Computed values

VTiGe (P-62m) was studied in GGA-PBEsol, where its lowest optical phonon at the zone centre (negative if imaginary) equals -93.34 cm⁻¹.
PbGe13 (I-4m2) was studied in PET-OMat-S (machine-learned potential), where its lowest optical phonon at the zone centre (negative if imaginary) equals 32.89 cm⁻¹, its mean lattice thermal conductivity at 300 K equals 12.08 W/(m K), its lattice thermal conductivity across the c axis at 300 K equals 15.45 W/(m K) and its mean lattice thermal conductivity at 300 K with a single isotope of each element equals 12.94 W/(m K).
Within GGA-PBEsol, AlB4N5 (R3m) (at 20 GPa) is found to have a lowest optical phonon at the zone centre (negative if imaginary) of 166.1 cm⁻¹, a mean lattice thermal conductivity at 300 K of 278.9 W/(m K), a lattice thermal conductivity across the c axis at 300 K of 369.8 W/(m K) and a mean lattice thermal conductivity at 300 K with a single isotope of each element of 347.8 W/(m K).
Within SevenNet-0+D3(BJ) (machine-learned potential), Zn2SeCl2 (P-3m1) (on the lattice of Zn2SCl2) is found to have a lowest optical phonon at the zone centre (negative if imaginary) of 69.82 cm⁻¹.